Within PBE0-D3(BJ) on r2SCAN+rVV10 geometries, one Kr atom in MgAl$_{2}$O$_{4}$ in the amorphous state (site of lowest insertion energy in one supercell, nearest atom of the unperturbed glass 2.12 Å from its center, tightest contact Kr–O 2.61 Å) (remark: not checked against measurements; a learned potential made the glass; bonds of the glass change) is found to have an insertion energy (from the gas phase, negative when bound) of 1.97 eV.